With LDA (VWN), we obtain for SrPb3S4 (Pm-3m, no. 221) (remark: doubtful: it includes the strain energy of another functional's geometry) a mixing energy relative to PbS and SrS in the Fm-3m structure of -12.01 meV atom⁻¹.
Calculations on FrScSe2 (R-3m, no. 166) with HISS yield a bulk modulus B of 44 GPa.
With PET-OMat-S (machine-learned potential), we obtain for Cd4HgS3Te2 (R3m) an atomic volume of 30.2 Å³ per atom.
With r²SCAN, we obtain for BeZn3STe3 (R3m, no. 160) an atomic volume of 24.6 Å³ per atom.
With GGA-PBEsol, we obtain for Sr6Ca2N4Se (R3m) (+0.8% biaxial strain in the (0001) plane) an E_strained − E_unstrained of 0.774 meV atom⁻¹ and an average of the two in-plane principal stresses (tension taken as positive) of 0.589 GPa.
Calculations on WVS2Se2 (P3m1, no. 156) with r2SCAN+D3(BJ) yield a lowest optical phonon frequency at Γ (imaginary shown as negative) of 26.80 cm-1.
With MVS, we obtain for SrCu2Te2 (I4/mmm, no. 139) an electron effective mass of 0.27 mₑ.
Calculations on TiCuAl2 (I-4m2, no. 119) with r²SCAN yield a lowest optical phonon frequency at Γ (imaginary shown as negative) of 167.3 cm-1.
Calculations on Mo2Co3Ag (P-6m2, no. 187) with GGA-PBEsol yield an elastic constant C13 of 129.2 GPa, an elastic constant C33 of 360.0 GPa, an elastic constant C44 of 66.91 GPa, a largest local magnetic moment (spin contribution) of 0.574 μB, a ν_H of 0.356 and a v_L (polycrystal) of 5.474 km s⁻¹.
Calculations on NaHHfF6 (P1) with GGA-PBEsol (remark: doubtful) yield a lattice parameter a of 4.942 Å.
With GGA-PBEsol, we obtain for K2PbBr4 (C2/m, no. 12) an orientationally averaged effective hole mass (harmonic average) of 0.983 mₑ, a Voigt–Reuss–Hill shear modulus of 7.19 GPa, a VRH-averaged elastic modulus E of 18.34 GPa, a ν_H of 0.276 and a v_L (polycrystal) of 2.385 km s⁻¹.
With LDA, we obtain for TiCoCuIn (F-43m) an average DOS within approximately ±0.2 eV of the Fermi level of 0.942 states/eV per atom and a Fermi velocity averaged over the Fermi surface of 2.383 10⁵ m/s.
With HSE, we obtain for B4PBiSb2 (R3m) a lowest optical phonon frequency at Γ (imaginary shown as negative) of 69.20 cm-1.
Calculations on Ni2CuGa (P4/mmm) (+4.5% shear strain between [110] and [001]) with r²SCAN yield an average DOS within approximately ±0.2 eV of the Fermi level of 0.318 states/eV per atom, an E_strained − E_unstrained of 9.127 meV atom⁻¹ and a shear stress of 5.699 GPa.
With LDA, we obtain for Ta3Ni (Pm-3n, no. 223) (with the lattice vectors of V3Ni) a theoretical band gap E_g of 0.00 eV.
Calculations on MgCdHgZnS4 (Pm) with r²SCAN (remark: without LO-TO splitting) yield a highest optical phonon frequency at Γ of 352 cm-1.